First-principles data

At the DFT-PBEsol level, WNi3Pt (Cm) shows a K0 of 275 GPa.
At the DFT-PBEsol level, Sr₂In₂O₅ (C2/m, No. 12) shows a K0 of 122 GPa.